Simulation summary

According to SevenNet-0 (machine-learned potential), Cs2NaNbOF5 (space group I4mm, no. 107) ([110] axis strained by +1%, remaining dimensions unchanged) has an energy relative to the unstrained cell of 0.304 meV/atom and a uniaxial stress, positive in tension of 0.529 GPa.